Task: estimate the HSE06 ΔSCF on r2SCAN geometries result for the O–Be complex (O(As)–Be(Ga)) in gallium monoarsenide (GaAs) (charge 0, atom: As with 1 Be at 2.21 Å and 3 Ga at 2.45 to 2.46 Å, 2.2 Å from the defect) (remark: such values missed their lab check; one k-point can split like atoms by about 0.3 eV).
Answer: As 3d core-level shift (CLS) referenced to the ideal bulk crystal -0.17 eV